DFT results

Janus PtSSe in P3m1, sheet, 5 layers by DFT (PBE) (remark: doubtful) → average DOS within approximately ±0.2 eV of the Fermi level 0.165 states/eV per atom